Within TM, a 2D form of orthorhombic bismuth telluride (Bi2Te3) [Pnma] (thickness 1 layer) (remark: doubtful: it includes the strain energy of another functional's geometry) is found to have a formation energy of -0.15 eV per atom.